r2SCAN+rVV10 gives cubic indium arsenide (110)/orthorhombic calcium hydride (001) a work of separation per unit area of 0.86 J/m2, a shortest interfacial contact distance of 1.93 Å and an interfacial dipole of 1.86 eV.

r2SCAN+rVV10 predicts that P6/mmm TaB2(0001) on P21/m V2O5(001) (remark: this method failed a lab check: work of separation) has a work of separation per unit area of 3.57 J/m2.

r2SCAN+rVV10 gives WC-type zirconium monotelluride (11$\bar{2}$0)/trigonal tellurium(10$\bar{1}$0) (remark: this method failed a lab check: work of separation) a work of separation per unit area of 1.10 J/m2.

r2SCAN+rVV10 gives orthorhombic phosphorus(010)/wurtz-stannite AgCd$_2$GaS$_4$(100) a work of separation per unit area of 0.26 J/m2, a shortest interfacial contact distance of 3.00 Å and an interfacial dipole of -0.29 eV.

r2SCAN+rVV10 predicts that tetragonal tungsten disilicide (110)/trigonal tin diselenide (0001) (remark: this method failed a lab check: work of separation) has a work of separation per unit area of 1.23 J/m2.

r2SCAN+rVV10 gives tetragonal Hf$_5$Te$_4$(100)/orthorhombic tantalum(V) nitride (001) (remark: this method failed a lab check: work of separation) a work of separation per unit area of 1.16 J/m2.

r2SCAN+rVV10 predicts that Fd-3m SrPd2(110) on Fm-3m Co2FeAl(110) has a work of separation per unit area of 2.93 J/m2, a shortest interfacial contact distance of 2.42 Å and a Φ(SrPd$_2$) − Φ(Co$_2$FeAl) of -1.04 eV.

r2SCAN+rVV10 predicts that tetragonal zinc germanium arsenide (101)/tetragonal cadmium silicon arsenide (101), coincidence cell 2 has a work of separation per unit interface area of 1.57 J/m2, a shortest interfacial contact distance of 2.37 Å and an interfacial dipole of 0.23 eV.